DFT-LDA run on AsAlNSb [P3m1, #156], lattice parameters set to InAlNSb values finished: electronic density of states near the Fermi level (within about 0.2 eV) = 0.334 states/eV per atom
DFT-LDA run on Hf4C3N [Pm-3m] finished: electronic density of states near the Fermi level (within about 0.2 eV) = 0.174 states/eV per atom
GGA-PBEsol run on MoTiC₂ [P4/mmm, #123] finished: electronic density of states near the Fermi level (within about 0.2 eV) = 0.405 states/eV per atom, average Fermi velocity = 6.275 10⁵ m/s, isotropic shear modulus μ (Hill approximation) = 220.8 GPa, Hill-averaged Young's modulus = 538.3 GPa, C11 = 598.3 GPa, C12 = 227.7 GPa
GGA-PBEsol run on WC-type hafnium(III) nitride finished: electronic density of states near the Fermi level (within about 0.2 eV) = 0.745 states/eV per atom, average Fermi velocity = 3.504 10⁵ m/s, E − E(P63/mmc) = 379.0 meV atom⁻¹
PBEsol+SOC run on YSe [Fm-3m], on the lattice of YTe finished: electronic density of states near the Fermi level (within about 0.2 eV) = 0.711 states/eV per atom, average Fermi velocity = 6.348 10⁵ m/s
GGA-PBEsol run on NiPtGe₂ [Pmc2₁, #26] finished: electronic density of states near the Fermi level (within about 0.2 eV) = 0.286 states/eV per atom
GGA-PBE run on Al₄Ag₂NbMo [Pmm2, #25] finished: electronic density of states near the Fermi level (within about 0.2 eV) = 0.603 states/eV per atom
rev-vdW-DF2 run on Ge3C2 [R3m] finished: electronic density of states near the Fermi level (within about 0.2 eV) = 0.186 states/eV per atom
GGA-PBE run on Ti2SiGe [Pmmm], +1.5% biaxial strain in the (001) plane, other dimensions held finished: electronic density of states near the Fermi level (within about 0.2 eV) = 0.585 states/eV per atom, average in-plane normal stress (+ tensile, − compressive) = 4.618 GPa
GGA-PBEsol run on B1-molybdenum mononitride finished: electronic density of states near the Fermi level (within about 0.2 eV) = 0.801 states/eV per atom, average Fermi velocity = 6.370 10⁵ m/s, E − E(P63mc) = 398.8 meV atom⁻¹
rSCAN run on rock-salt ZnTe [Fm-3m] finished: electronic density of states near the Fermi level (within about 0.2 eV) = 0.441 states/eV per atom, average Fermi velocity = 6.085 10⁵ m/s
PW91 run on B2 ScRu [Pm-3m], -0.75% biaxial strain in the (001) plane finished: electronic density of states near the Fermi level (within about 0.2 eV) = 0.925 states/eV per atom, average Fermi velocity = 5.112 10⁵ m/s